Computed values

r²SCAN+rVV10//rev-vdW-DF2 predicts that bond cleavage in HCHO* yielding HCO* and H* on the (111) facet of Rh after preadsorption of 1.9 C5H4Et per nm² (1.57 nm² surface supercell) (remark: the same calculation in rev-vdW-DF2 missed its lab check on clean surfaces' barriers; the slab's lower magnetic state isn't used; the clean surface's cell may differ in width) has a coverage-induced shift of the transition-state energy from its clean-surface value, both relative to the gas phase of 0.08 eV.

RPBE//rev-vdW-DF2 gives the reaction Mo(cyclo[C(CH2)CHCHCHCHCH])(PhMe)* → Mo(PhMe)* + cyclo[C(CH2)CHCHCHCHCH]* on Mo(110) precovered with 9.1 O per nm² (1.75 nm² surface supercell) (remark: the saddle has no imaginary mode on a rigid slab; the clean surface was searched harder than the layer; the saddle is mainly another motion than the bond's breaking; it binds differently on the clean surface; the clean surface's cell may differ in width) a coverage-induced shift of the transition-state energy from its clean-surface value, both relative to the gas phase of 1.81 eV.

RPBE//rev-vdW-DF2 gives CH3OH(ads) → CH3(ads) + OH(ads) on ethylbenzene-precovered Ru(0001) (1.3 PhEt per nm²) (1.59 nm² cell, PhEt: ethylbenzene) (remark: only an estimate, as no saddle converged; the clean surface's cell may differ in width) a coverage-induced shift of the transition-state energy from its clean-surface value, both relative to the gas phase of -0.35 eV.

optB88-vdW//rev-vdW-DF2 gives the reaction Ir(C2H4)2(acac)* → Ir(C2H4)2* + acac* on Ir(111) precovered with 2.5 acac per nm² (1.61 nm² cell, acac: acetylacetonate) (remark: the same calculation in rev-vdW-DF2 missed its lab check on clean surfaces' barriers; the barrier may be far too high, as the path may not begin at the reactant's lowest pose; it binds differently on the clean surface) a coverage-induced shift of the transition-state energy from its clean-surface value, both relative to the gas phase of 2.35 eV.